Calculated properties

When monoclinic MgZn2Hg3S5Se in No. 8 is calculated with MVS, the calculated band gap is 1.61 eV.
When trigonal BaZnPH in No. 156 is calculated with WC, the calculated band gap is 1.21 eV.